DFT results

Q: What does DFT-PBEsol give for a (110) superlattice of perovskite SrTiO3 and CaTiO3 (3 and 1 cation planes in turn, stress-free, space group Pnc2, pseudocubic axes a ≤ b, single domain at 0 K and fixed strain) (remark: the same calculation in r2SCAN+rVV10 missed its lab check; a very soft mode makes the permittivity uncertain normal to the layers; the cell is polar, so this may be a frozen ferroelectric's response; omits the quantum motion that keeps real SrTiO3 non-polar)?
A: The smallest eigenvalue of the static dielectric tensor is 74.9, the second-largest eigenvalue of the total (electronic + ionic) dielectric tensor is 426 and the highest principal value of the static permittivity tensor is 580.

Task: estimate the DFT (LDA) result for a Ruddlesden-Popper Sr5Ti4O13 supercell (2 f.u.) in which Zr replaces 1 of the Ti atoms (stress-free, space group C2, the ideal Ruddlesden-Popper cell's axes a ≤ b, single domain at 0 K and fixed strain) (remark: the same calculation in r2SCAN+rVV10 missed its lab check; a very soft mode makes the permittivity uncertain along one axis; functionals disagree on whether it's polar).
Answer: smallest eigenvalue of the static dielectric tensor 48.6, second-largest eigenvalue of the total (electronic + ionic) dielectric tensor 238 and highest principal value of the static permittivity tensor 249

Q: What does DFT-PBEsol give for perovskite KNbO3 ((110) film at -2% biaxial strain, space group Amm2, pseudocubic axes a ≤ b, single domain at 0 K and fixed strain) (remark: the same calculation in r2SCAN+rVV10 missed its lab check; the cell is polar, so this may be a frozen ferroelectric's response)?
A: The smallest eigenvalue of the static dielectric tensor is 28.7, the second-largest eigenvalue of the total (electronic + ionic) dielectric tensor is 35.8 and the highest principal value of the static permittivity tensor is 175.

Q: What does DFT-PBEsol give for anatase TiO2 co-doped with 1 Gd on Ti and 1 F on O sites per 16 formula units (lowest arrangement found, stress-free, space group Pm, the ideal anatase cell's axes a ≤ b, single domain at 0 K and fixed strain) (remark: the same calculation in r2SCAN+rVV10 missed its lab check; functionals give different space groups; the cell is polar, so this may be a frozen ferroelectric's response)?
A: The smallest eigenvalue of the static dielectric tensor is 27.8, the second-largest eigenvalue of the total (electronic + ionic) dielectric tensor is 57.2 and the highest principal value of the static permittivity tensor is 68.8.

Q: What does DFT-PBEsol give for rutile-type TiO2 with 1 Sc on the Ti sublattice and 1 Cl on the O sublattice per 16-formula-unit cell (lowest arrangement found, stress-free, space group Cm, the ideal rutile cell's axes a ≤ b, single domain at 0 K and fixed strain) (remark: the same calculation in r2SCAN+rVV10 missed its lab check; the rutile cell can't hold a distortion that may lower it; the cell is polar, so this may be a frozen ferroelectric's response; undoped rutile TiO2 comes out much too soft)?
A: The smallest eigenvalue of the static dielectric tensor is 33.4, the second-largest eigenvalue of the total (electronic + ionic) dielectric tensor is 166 and the highest principal value of the static permittivity tensor is 252.

Q: What does DFT (LDA) give for the perovskite polymorph of GdScO3 ((110) film at 0% biaxial strain, space group P-1, pseudocubic axes a ≤ b, single domain at 0 K and fixed strain) (remark: not checked against measurements)?
A: The smallest eigenvalue of the static dielectric tensor is 20.9, the second-largest eigenvalue of the total (electronic + ionic) dielectric tensor is 25.2 and the highest principal value of the static permittivity tensor is 27.5.

Task: estimate the DFT-PBEsol result for a perovskite (BaZrO3)_8 cell with 1 H inserted interstitially and Ga occupying 1 of the Zr positions (lowest arrangement found, stress-free, space group P1, pseudocubic axes a ≤ b ≤ c, single domain at 0 K and fixed strain) (remark: the same calculation in r2SCAN+rVV10 missed its lab check; its symmetry isn't settled).
Answer: smallest eigenvalue of the static dielectric tensor 45.3, second-largest eigenvalue of the total (electronic + ionic) dielectric tensor 45.6 and highest principal value of the static permittivity tensor 53.1

Task: estimate the DFT (LDA) result for a Ruddlesden-Popper Sr4Ti3O10 supercell (2 f.u.) in which Ba replaces 1 of the Sr atoms (stress-free, space group Amm2, the ideal Ruddlesden-Popper cell's axes a ≤ b, single domain at 0 K and fixed strain) (remark: the same calculation in r2SCAN+rVV10 missed its lab check; functionals disagree over twofold along one direction).
Answer: smallest eigenvalue of the static dielectric tensor 36.5, second-largest eigenvalue of the total (electronic + ionic) dielectric tensor 220 and highest principal value of the static permittivity tensor 234

Task: estimate the r²SCAN+rVV10 with PBEsol's Born charges and ε∞ result for a perovskite BaTiO3/BaZrO3 (001) superlattice (3 and 1 cation planes in turn, stress-free, space group Pmc21, pseudocubic axes a ≤ b, single domain at 0 K and fixed strain) (remark: this method missed its lab check; the cell is polar, so this may be a frozen ferroelectric's response).
Answer: smallest eigenvalue of the static dielectric tensor 23.2, second-largest eigenvalue of the total (electronic + ionic) dielectric tensor 32.1 and highest principal value of the static permittivity tensor 85.3

Q: What does r²SCAN+rVV10 with PBEsol's Born charges and ε∞ give for a perovskite BaTiO3 supercell of 8 formula units with 2 O replaced by N and another 1 O removed (lowest arrangement found, stress-free, space group P1, pseudocubic axes a ≤ b ≤ c, single domain at 0 K and fixed strain) (remark: this method missed its lab check; functionals disagree over twofold along one direction; the cell is polar, so this may be a frozen ferroelectric's response)?
A: The smallest eigenvalue of the static dielectric tensor is 28.7, the second-largest eigenvalue of the total (electronic + ionic) dielectric tensor is 43.7 and the highest principal value of the static permittivity tensor is 191.

Q: What does r²SCAN+rVV10 with PBEsol's Born charges and ε∞ give for TiO2 in the rutile structure with Ce occupying 1 of the Ti sites in 16 formula units (stress-free, space group Cm, the ideal rutile cell's axes a ≤ b, single domain at 0 K and fixed strain) (remark: this method missed its lab check; the rutile cell can't hold a distortion that may lower it; functionals disagree over twofold along one direction; functionals disagree on how polar it is; the cell is polar, so this may be a frozen ferroelectric's response; undoped rutile TiO2 comes out much too soft)?
A: The smallest eigenvalue of the static dielectric tensor is 186, the second-largest eigenvalue of the total (electronic + ionic) dielectric tensor is 294 and the highest principal value of the static permittivity tensor is 1470.

Task: estimate the DFT (LDA) result for perovskite SrZrO3 with 1 Bi and 1 Li both substituting for Sr per 8 formula units (lowest arrangement found, stress-free, space group Pm, pseudocubic axes a ≤ b ≤ c, single domain at 0 K and fixed strain) (remark: the same calculation in r2SCAN+rVV10 missed its lab check; the cell is polar, so this may be a frozen ferroelectric's response).
Answer: smallest eigenvalue of the static dielectric tensor 31.3, second-largest eigenvalue of the total (electronic + ionic) dielectric tensor 33.6 and highest principal value of the static permittivity tensor 40.9